ordered Sn₀.₅Ge₀.₅O₂ (space group I4₁/a, tetragonal), (001) facet, t_film = 8.0 Å
functional: MS2
ionisation energy: 8.07 eV

Mo1 Re1 S8 W2, 2D form
functional: DFT (PBE)
remark: doubtful: it includes the strain energy of another functional's geometry
formation energy per atom: -0.69 eV/atom

4Hb-tantalum diselenide (space group P6₃/mmc, hexagonal), 2D form, 4 layers thick
functional: optB86b-vdW
remark: doubtful
work function: 5.59 eV

Cd1 Li2 Mn3 O8 (space group R3̄m, rhombohedral), neutral Li vacancy (V_{Li}), supercell of 28 atoms
functional: DFT (PBE)
total magnetization of the cell: 17 μ_B
highest spin moment of any atom: 2.460 μ_B

La1 O7 Y1 Zr2 (space group Imma, orthorhombic)
functional: r2SCAN meta-GGA
mean atomic volume: 13.8 Å3/atom

TcO2 (space group P21/c), (010) surface, 4.8 Å film
functional: DFT (PBEsol)
calculated E_gap: 0.00 eV

ordered Ge₀.₂Si₀.₈ (space group R3m, rhombohedral), neutral antisite Si on the Ge sublattice (Si_{Ge}) (site 2 of 2), supercell of 40 atoms
functional: DFT (PBE)
calculated width of the largest electronic gap close to EF: 0.633 eV
calculated ε(lowest unoccupied) − ε(highest occupied): 0.633 eV
experimental value: Ge0.2Si0.8 (alloy, amorphous): optical gap 1.62 eV (film, hydrogenated (a-Si1-xGex:H), glow discharge)

Lu2 N3 Y1 (space group Immm, orthorhombic), neutral antisite Y on the Lu sublattice (Y_{Lu}), 30 atoms per supercell, pure elements as reference
functional: r2SCAN meta-GGA
remark: doubtful: it includes the strain energy of another functional's geometry
formation enthalpy: 0.37 eV

ordered KBr₀.₇₅Cl₀.₂₅ (space group Im3̄m, cubic), neutral K self-interstitial (Kᵢ), supercell of 32 atoms
functional: DFT (PBEsol)
calculated width of the largest electronic gap close to EF: 4.004 eV
calculated ε(lowest unoccupied) − ε(highest occupied): 0.000 eV

Ag1 Al1 Cu2 Li4 (space group R3̄m, rhombohedral), (112̄0) facet, t_film = 8.5 Å
functional: DFT (PBEsol)
density of states within about 0.2 eV of the Fermi energy: 0.388 states/eV per atom

Cu3Au-type PtNi₃, (111) facet, t_film = 4.2 Å
functional: DFT (PBE)
density of states within about 0.2 eV of the Fermi energy: 1.818 states/eV per atom
spin polarization near EF: -78.17 %
highest spin moment of any atom: 0.762 μ_B

ordered Mg₀.₅Cd₀.₅S₀.₅Se₀.₅ (space group R3m, rhombohedral), (112̄0) facet, t_film = 4.2 Å
functional: MACE-MPA-0 (machine-learned potential)
surface energy per unit area: 0.31 J m-2